Calculated properties

At the ωB97M-V with measured sublimation enthalpies level, the reaction Ru(tmm)(CO)3(g) + 2 O3(g) → Ru(s) + 2 CO2(g) + 5 CO(g) + 3 H2(g) (tmm: trimethylenemethane) (remark: this method missed its lab check) shows a ΔHr at 298 K of -13.78 eV.
At the ωB97M-V with measured sublimation enthalpies and rev-vdW-DF2's formation energy of the solid level, the reaction Ir(EtCp)(cod)(g) + Al(CH3CH(CH2)CH3)3(g) → IrAl(s) + cyclo[C(CCH2)CHCHCHCH](g) + 1/2 CH2CHCCH(g) + 6 CH3CCH(g) + 8 H2(g) (cod: 1,5-cyclooctadiene) (remark: this method missed its lab check) shows a ΔHr at 298 K of 16.48 eV.
According to ωB97M-V with measured sublimation enthalpies, the reaction MoCl4(g) + 2 chd(g) → Mo(s) + 2 C6H6(g) + 4 HCl(g) (chd: 1,3-cyclohexadiene) (remark: this method missed its lab check) has a ΔHr at 298 K of -1.06 eV.
According to ωB97M-V with measured sublimation enthalpies, the reaction IrF6(g) + 3/2 CH3OH(g) → Ir(s) + 3/2 CO(g) + 6 HF(g) (remark: this method missed its lab check) has a ΔHr at 298 K of -5.93 eV.
According to ωB97M-V with measured sublimation enthalpies, the reaction Rh(CH2CHCH2)(CO)2(g) + 5/2 chd(g) → Rh(s) + 5/2 C6H6(g) + CH3CHCH2(g) + 2 CO(g) + 2 H2(g) (chd: 1,3-cyclohexadiene) (remark: this method missed its lab check) has a ΔHr at 298 K of -1.07 eV.
According to ωB97M-V with measured sublimation enthalpies and rev-vdW-DF2's formation energy of the solid, the reaction Ni(tmeda)Cl2(g) + 2 SiH4(g) → NiSi(s) + tmeda(g) + SiCl2(g) + 4 H2(g) (tmeda: tetramethylethylenediamine) (remark: this method missed its lab check) has a ΔHr at 298 K of -0.16 eV.
At the ωB97M-V with measured sublimation enthalpies and rev-vdW-DF2's formation energy of the solid level, the reaction Ru(Me-amd)2(CO)2(g) + 3 [AlH(CH3)2]2(g) → RuAl6(s) + 2 CH3CHNCH3(g) + CH2NH(g) + HCN(g) + 2 CO(g) + 3 H2(g) + 12 CH3(g) (Me-amd: N,N'-dimethylacetamidinate) (remark: this method missed its lab check) shows a ΔHr at 298 K of 24.05 eV.
According to ωB97M(2) with measured sublimation enthalpies and rev-vdW-DF2's formation energy of the solid, the reaction Ni(CH2CHCH2)Cp(g) + 2 SiH3CH3(g) → NiSi2(s) + 5 C2H2(g) + 6 H2(g) (remark: the same calculation in ωB97M-V missed its lab check) has a ΔHr at 298 K of 10.84 eV.
At the CCSD(T) with measured sublimation enthalpies and rev-vdW-DF2's formation energy of the solid level, the reaction TaI5(g) + 13/4 SiH4(g) → TaSi2(s) + 5/4 SiI4(g) + 13/2 H2(g) shows a ΔHr at 298 K of -2.15 eV.
At the ωB97M(2) with measured sublimation enthalpies and rev-vdW-DF2's formation energy of the solid level, the reaction Mo((CH3)3CN)2(N(CH3)2)2(g) + Si2Cl6(g) + 4 H2(g) → MoSi2(s) + 2 CH3C(CH2)CH3(g) + 2 CH3NCH2(g) + 6 HCl(g) + 2 NH3(g) (remark: the same calculation in ωB97M-V missed its lab check) shows a ΔHr at 298 K of 4.35 eV.
At the ωB97M-V with measured sublimation enthalpies and rev-vdW-DF2's formation energy of the solid level, the reaction TiCl4(g) + 52/9 [Al(CH3)2Cl]2(g) + 13/2 H2(g) → Al3Ti(s) + 13/9 Al(CH3)3(g) + 52/9 Al(CH3)Cl2(g) + 4/3 AlCl3(g) + 13 CH4(g) (remark: this method missed its lab check) shows a ΔHr at 298 K of -0.50 eV.
At the ωB97M(2) with measured sublimation enthalpies and rev-vdW-DF2's formation energy of the solid level, the reaction Co(Me-amd)2(g) + 2 SiH3N(CH3)2(g) → CoSi2(s) + 2 CH3NC(CH3)NCH2(g) + 2 CH3NCH2(g) + 5 H2(g) (Me-amd: N,N'-dimethylacetamidinate) (remark: the same calculation in ωB97M-V missed its lab check) shows a ΔHr at 298 K of 2.77 eV.
At the ωB97M-V with measured sublimation enthalpies and rev-vdW-DF2's formation energy of the solid level, the reaction of gaseous W(CO)6 with 4 SiH3Cl(g) to give solid WSi2, 2 SiCl2(g), 6 CO(g) and 6 H2(g) (remark: this method missed its lab check) shows a ΔHr at 298 K of 3.75 eV.
According to ωB97M-V with measured sublimation enthalpies and rev-vdW-DF2's formation energy of the solid, the reaction 3 Rh(acac)3(g) + 4/3 Si3H8(g) → Rh3Si4(s) + 9 CH3CCH(g) + 63/8 CH2CO(g) + 9/4 CO2(g) + 16/3 H2(g) + 45/8 H2O(g) (acac: acetylacetonate) (remark: this method missed its lab check) has a ΔHr at 298 K of 17.41 eV.
According to CCSD(T) with measured sublimation enthalpies and rev-vdW-DF2's formation energy of the solid, the reaction Ti(CH3)Cl3(g) + 7/6 Si3H8(g) → TiSi2(s) + 3/2 SiCl2(g) + 25/6 H2(g) + CH4(g) has a ΔHr at 298 K of -0.01 eV.
According to ωB97M(2) with measured sublimation enthalpies and rev-vdW-DF2's formation energy of the solid, the reaction Al(CH3)3(g) + RuO4(g) → RuAl(s) + 3/2 C2H6(g) + 2 O2(g) (remark: the same calculation in ωB97M-V missed its lab check) has a ΔHr at 298 K of 0.59 eV.